Computed values

rSCAN predicts that the (10-10) face of aluminium nitride (5.4 Å thin film) has a valence band maximum below the vacuum level of 6.0 eV. Experimentally, AlN (P63mc) has an ionisation energy of 9.5 eV (air-exposed epitaxial film, unchanged after sputter and anneal, synchrotron ARUPS).
rev-vdW-DF2 gives an ultrathin sheet of MnTiI6 in R3, no. 146 (2 layers thick) a valence band maximum below the vacuum level of 5.7 eV.